First-principles data

| compound | symmetry | case | functional | result |
|---|---|---|---|---|
| K2CaF4 | I4/mmm | - | SevenNet-l3i5 (machine-learned potential) | bulk modulus B 36 GPa |
| trigonal ZrTi2C3 | No. 164 | - | DFT (PBEsol) | theoretical band gap Eg 0.0 eV |
| TiCu2Al | P2/m | on the lattice of NiCu2Al | DFT (PBE) | theoretical band gap Eg 0.0 eV |
| rhombohedral TiSiC2 | No. 160 | -0.75% biaxial strain parallel to (0001) | DFT (r2SCAN) | volume 12 Å^3/atom |
| NaTl-type lithium aluminide | - | at 5 GPa | DFT (PBEsol) | DOS near EF (about ±0.2 eV) 0.168 states/eV per atom; average electron speed at the Fermi level 5.370 10⁵ m/s; Drude ħω_p (rms average over x, y and z) 2.944 eV; ρ0λ averaged over transport directions 31.59 10⁻¹⁶ Ω m² |
| VWCN | P3m1 | - | DFT (PBEsol) | enthalpy of formation -0.7 eV atom⁻¹ |
| antifluorite lithium telluride | - | uniaxial strain ε = -1.2% along [111] | mBJ | electron effective mass m* 0.39 m_0 |
| trigonal GaAlP2 | No. 156 | - | PET-OMAD-S (machine-learned potential) | C44 35.27 GPa; isotropic Poisson ratio (VRH) 0.273; empirically estimated Vickers hardness 6.422 GPa; polycrystalline longitudinal sound velocity 6.481 km s⁻¹; transverse wave speed cT in a polycrystalline solid 3.621 km s⁻¹; θD^el 439.9 K |
| trigonal Cs2PtC2 | No. 164 | - | WC | wavenumber of the lowest-lying optical phonon at the Brillouin zone centre (negative if imaginary) 29.67 cm⁻¹ |
| 3R-InCuO2 | - | - | PBE0 | theoretical minimum direct band gap 3.436 eV |
| cubic YAl2 (yttrium dialuminide) | No. 227 | - | DFT (PBEsol) | intrinsic resistivity at 300 K 36 micro-ohm cm |
| tetragonal AuInBi | No. 129 | - | SevenNet-0 (machine-learned potential) | enthalpy of formation -0.1 eV atom⁻¹ |